r2SCAN run on zinc-blende SiP finished: magnetization M = 0.00 Bohr magnetons per atom
r2SCAN run on Li3WO3N (Pmn21) finished: volume per atom = 11.1 Å³/atom
HSE06+D3 run on Mg2P2Se6 (R-3) finished: ΔHf = -0.73 eV/atom
r2SCAN run on Ta6NbAl (I212121) finished: magnetization M = 0.00 Bohr magnetons per atom